First-principles data

CH2C(O)O adsorbed on Ru(10-15) was studied in rev-vdW-DF2 (remark: this method missed its lab check), where its formation energy (against CH4(g), H2O(g) and H2(g)) equals 1.13 eV.

Within harmonic transition-state theory on r2SCAN+rVV10//rev-vdW-DF2, the reaction Mo((CH3)3CN)2(N(CH3)2)2* + O* → Mo(CH3C(CH2)(CH3)N)((CH3)3CN)(N(CH3)2)2* + OH* on Mo(321) (remark: the same calculation in rev-vdW-DF2 missed its lab check on barriers) is found to have a log10 of the forward rate constant in s⁻¹ (200 °C, per site at unit coverages) of -6.8, a log10 of the forward rate constant in s⁻¹ (300 °C, per site at unit coverages) of -3.7, a log10 of the forward rate constant in s⁻¹ (400 °C, per site at unit coverages) of -1.5 and a log10 of the backward rate constant in s⁻¹ (300 °C, per site at unit coverages) of -7.5.